[r2SCAN on HSE06 geometries] ferroelectric orthorhombic HfO2, O–O complex (O_i–O_i), charge -1, spin 1/2, about C1 symmetry, nucleus: O with 1 O at 2.01 Å and 3 Hf at 2.05 to 2.47 Å, part of the defect and with the most spin (remark: this charge is never the stable one; the electron may be partly the host's own; in a test radical the isotropic part was over 25% off the all-electron value): isotropic hyperfine interaction with the oxygen-17 nucleus = -88.1 MHz, axial component of the ¹⁷O hyperfine tensor, (A∥ − A_iso)/2 = -85.5 MHz
[DD-PBE0 on HSE06 geometries] sapphire (Al2O3), Pt replacing Al (Pt_Al), charge +2, spin 1/2, about C1 symmetry, nucleus: O with 3 Al at 1.92 to 2.11 Å and 1 Pt at 1.95 Å, 1.95 Å from the atom with the most spin: isotropic hyperfine interaction with the oxygen-17 nucleus = -2.49 MHz, axial component of the ¹⁷O hyperfine tensor, (A∥ − A_iso)/2 = -8.20 MHz, e²qQ/h for ¹⁷O = -6.23 MHz, N↑ − N↓ in the atom's Voronoi cell = 0.035 electrons
[r2SCAN on HSE06 geometries] monoclinic ZrO2 (space group P21/c), Ta–Y complex (Ta_Zr–Y_Zr), charge +1, spin 1/2, about C1 symmetry, nucleus: O with 3 Zr at 2.07 to 2.18 Å, 2.68 Å from the atom with the most spin (remark: in a test radical the isotropic part was over 25% off the all-electron value): isotropic hyperfine interaction with the oxygen-17 nucleus = -14.0 MHz, axial component of the ¹⁷O hyperfine tensor, (A∥ − A_iso)/2 = -13.8 MHz